Simulation summary

MgO₈S₂Zn (P2₁/c, monoclinic), electron transport / r2SCAN+SOC / thermoelectric power (TEP) at 600 K with doping of 1e+18 per cubic centimetre: -508 μV K⁻¹ / thermoelectric power (TEP) at 600 K with doping of 1e+19 per cubic centimetre: -312 μV K⁻¹ / thermoelectric power (TEP) at 600 K with doping of 1e+20 per cubic centimetre: -135 μV K⁻¹
bismuth niobate (BiNbO₄) (C2/c, monoclinic), electron transport / HSE06+SOC / thermoelectric power (TEP) at 600 K with doping of 1e+18 per cubic centimetre: -756 μV K⁻¹ / thermoelectric power (TEP) at 600 K with doping of 1e+19 per cubic centimetre: -558 μV K⁻¹ / thermoelectric power (TEP) at 600 K with doping of 1e+20 per cubic centimetre: -361 μV K⁻¹ / thermoelectric power (TEP) at 600 K with doping of 1e+21 per cubic centimetre: -176 μV K⁻¹
HO₇P₂Tl (P2₁/c, monoclinic), electron transport / r2SCAN+SOC / thermoelectric power (TEP) at 600 K with doping of 1e+18 per cubic centimetre: -510 μV K⁻¹ / thermoelectric power (TEP) at 600 K with doping of 1e+19 per cubic centimetre: -314 μV K⁻¹ / thermoelectric power (TEP) at 600 K with doping of 1e+20 per cubic centimetre: -137 μV K⁻¹
4H-aluminum nitride, holes / HSE06+SOC / thermoelectric power (TEP) at 600 K with doping of 1e+18 per cubic centimetre: 730 μV K⁻¹ / thermoelectric power (TEP) at 600 K with doping of 1e+19 per cubic centimetre: 532 μV K⁻¹ / thermoelectric power (TEP) at 600 K with doping of 1e+20 per cubic centimetre: 340 μV K⁻¹ / thermoelectric power (TEP) at 600 K with doping of 1e+21 per cubic centimetre: 178 μV K⁻¹